CdZnTe2 [Cm], holes by r²SCAN + SOC → Seebeck coefficient at 900 K (doping 1e+18 per cm³) 616 μV/K, Seebeck coefficient at 900 K (doping 1e+19 per cm³) 420 μV/K, Seebeck coefficient at 900 K (doping 1e+20 per cm³) 231 μV/K, Seebeck coefficient at 900 K (doping 1e+21 per cm³) 85 μV/K
Lu2CCl2 [R-3m], at 600 K by r²SCAN+rVV10 → frequency below which heat is carried (50%) 59 cm-1, frequency below which heat is carried (90%) 166 cm-1
SnPtCa2O6 [P2_1/c], n-type carriers by HSE06 + SOC → Seebeck coefficient at 900 K (doping 1e+18 per cm³) -735 μV/K, Seebeck coefficient at 900 K (doping 1e+19 per cm³) -537 μV/K, Seebeck coefficient at 900 K (doping 1e+20 per cm³) -340 μV/K, Seebeck coefficient at 900 K (doping 1e+21 per cm³) -154 μV/K
wurtzite-stannite SnHgAg2Se4 by r²SCAN+rVV10 → mean phonon frequency 114 cm-1, Debye temperature of the mean phonon frequency 219 K, widest phonon gap 26 cm-1, zero point energy 21.3 meV/atom, isochoric specific heat at 298 K 0.227 J/(g K)
AlZn2AgTe4 [I-42m], holes by HSE06 + SOC → highest power factor over relaxation time (300 K) 5.9 ×10¹⁰ W/(m K² s), highest power factor over relaxation time (600 K) 18 ×10¹⁰ W/(m K² s), highest power factor over relaxation time (900 K) 33 ×10¹⁰ W/(m K² s)
ilmenite-type MnGeO3 [R-3], at 600 K by r²SCAN+U → lattice thermal conductivity (a) 5.7 W/(m K), lattice thermal conductivity (b) 5.7 W/(m K), lattice thermal conductivity (c) 4.0 W/(m K)
YInSe2 [R-3m] by r²SCAN and r²SCAN+rVV10 → highest polar longitudinal frequency 230 cm-1
Ge2TeS2 [Cc] by DFT-r2SCAN → powder d 78.3 pm/V, largest d with pump and harmonic polarised alike 141 pm/V, Miller ratio 0.499 pm/V